Computed values

| crystal | symmetry | system | method | remark | result |
|---|---|---|---|---|---|
| tetragonal SrPtGe3 | I4mm, No. 107 | (001) in-plane biaxial strain of -4.5% | PET-OMat-S (machine-learned potential) | - | ΔE vs. the undeformed cell 31.78 meV per atom; mean in-plane stress (negative in compression) -5.448 GPa |
| monoclinic Ba2PbZr3O9 | C2, No. 5 | (100) in-plane biaxial strain of +3.6% | r2SCAN meta-GGA | - | distance from Zr to its farthest first-shell neighbor 2.301 Å; out-of-plane strain normal to (100) -2.284 % |
| cubic NbFe4Rh | F-43m, No. 216 | FM configuration | SCAN+rVV10 | doubtful | volume per atom 12.7 A^3/atom |
| tetragonal RhPt5Ru4 | P4/mmm, No. 123 | - | r2SCAN meta-GGA | - | density 17.12 g cm⁻³; mean distance to the closest neighbouring atom 2.713 Å; a-axis length 2.721 Å; unit-cell parameter c 19.41 Å; mean bond length between the Ru site and its 12 nearest neighbours 2.725 Å |
| Pb4H6Cl10Si4 | P-1 | at 4.5 GPa | HSE06+D3 | - | theoretical direct gap Eg,dir 2.627 eV |
| rhombohedral MgHg2ZnSe4 | R3m, No. 160 | - | DFT (PBEsol) | - | density 6.303 g cm⁻³; mean distance to the closest neighbouring atom 2.548 Å; a-axis length 4.222 Å; unit-cell parameter c 41.31 Å; mean bond length between the Se site and its 4 nearest neighbours 2.587 Å |
| monoclinic PdNi7Si8 | Cm, No. 8 | (010) in-plane biaxial strain of +1% | GFN1-xTB (tight binding) | doubtful: it relaxed to a cell whose proportions differ from the given one's by over 8% | volume per atom 14.3 A^3/atom |
| trigonal ZnSbAs | P3m1, No. 156 | - | DFT (PBEsol) | - | volume per atom 20.9 A^3/atom |
| tetragonal VPd6In | P4/mmm, No. 123 | P = 10 GPa | rVV10 | - | magnetic moment per atom 0.04 μB per atom |
| triclinic InSbS3Se | P1, No. 1 | - | rSCAN | - | CBM effective mass 0.41 m0 |
| tetragonal Zr4CuIn3 | P4/mmm, No. 123 | using the Zr4AuIn3 cell parameters | optPBE-vdW | - | DOS near EF (about ±0.2 eV) 0.672 states/eV per atom |
| tetragonal Ir3Al | I4/mcm, No. 140 | - | SG4 | - | volume per atom 13.9 A^3/atom |
| monoclinic GaNbO4 | C2/m, No. 12 | ε = +1.5% along [100], all other strain components zero | r2SCAN meta-GGA | - | theoretical E_gap 4.02 eV |
| orthorhombic Be2HgSSe2 | Cmc21, No. 36 | - | SevenNet-l3i5 (machine-learned potential) | - | incompressibility 67 GPa |
| Nb2GaC MAX phase | P63/mmc | - | HISS+SOC | - | theoretical E_gap 0.00 eV |
| MgZnBiSbN4 | Pc | -1% biaxial strain in the (001) plane | DSH | - | theoretical E_gap 1.66 eV |
| Cu2MoTe4 | I-42m | - | GW (G₀W₀@HSE06) | - | theoretical direct gap Eg,dir 1.020 eV |
| tetragonal Ta4OsFe3 | P4/mmm, No. 123 | - | HSE06 hybrid DFT | doubtful | volume per atom 15.3 A^3/atom |
| rhombohedral W3MnSe8 | R-3m, No. 166 | - | HSE06 hybrid DFT | - | theoretical E_gap 0.00 eV |
| rhombohedral Y2IrPd3 | R-3m, No. 166 | P = 12 GPa | r2SCAN meta-GGA | - | DOS near EF (about ±0.2 eV) 0.689 states/eV per atom |
| tetragonal Ru4Zn3Sn | I4/mmm, No. 139 | - | DFT (PBEsol) | - | formation energy per atom 0.09 eV/atom |
| rhombohedral Al7P2AsSb4 | R3m, No. 160 | using the Ga7P2AsSb4 cell parameters | DFT-LDA | - | theoretical E_gap 0.33 eV |
| PbH4 | C2/c | at 2 GPa | r2SCAN+D3(BJ) | - | volume per atom 12.4 A^3/atom |
| tetragonal Ni6SiSb | P4/mmm, No. 123 | - | MACE-MPA-0 (machine-learned potential) | - | formation energy per atom -0.29 eV/atom |
| monoclinic SnGeSSe | P2/m, No. 10 | - | r2SCAN meta-GGA | - | theoretical E_gap 0.00 eV |
| InGa6N4As3 | R3m | -0.5% biaxial strain in the (0001) plane | HSE06 hybrid DFT | - | DOS near EF (about ±0.4 eV) 0.073 states/eV per atom; ΔE vs. the undeformed cell 0.578 meV per atom; mean in-plane stress (negative in compression) -1.110 GPa |
| Ag4NiPtSe4 | Cm | - | DFT (PBEsol) | - | volume per atom 19.1 A^3/atom |
| cubic Co8Fe4SnSi3 | Pm-3m, No. 221 | - | optB88-vdW+SOC | - | magnetic moment per atom 1.28 μB per atom |
| TaRu2Ni3Al4 | P4mm | - | r2SCAN meta-GGA | - | density 8.524 g cm⁻³; mean distance to the closest neighbouring atom 2.537 Å; a-axis length 2.984 Å; unit-cell parameter c 14.60 Å; mean bond length between the Ta site and its 14 nearest neighbours 2.820 Å |
| In2BiS4 | Imma | - | PET-MAD-S 1.6 (machine-learned potential) | doubtful: it relaxed to a cell whose proportions differ from the given one's by over 8% | minimum optical phonon frequency ω_min at the Γ point (imaginary modes negative) 24.53 cm⁻¹ |
| tetragonal VPd7 | I4/mmm, No. 139 | (110) in-plane biaxial strain of +2% | MEAM (force field) | - | volume per atom 14.9 A^3/atom |
| triclinic C8H6N2O2S4 | P-1, No. 2 | - | DFT-LDA | - | theoretical E_gap 1.16 eV |